- Si dangling bond (backed by one Ge, one O and one Si) with B in place of the Si near the interface of HfO2/SiO2 on Si0.5Ge0.5(001) strained to Si, interface 1 (upper (001) face of Si₀.₅Ge₀.₅ under SiO₂), 0.6 Å into Si₀.₅Ge₀.₅: r2SCAN (remark: one site in one model; not checked against measurements) passivation reaction energy (negative if exothermic) exchanging atoms with α-rhombohedral B and Si (Fermi level at mid-gap of Si0.5Ge0.5) -0.30 eV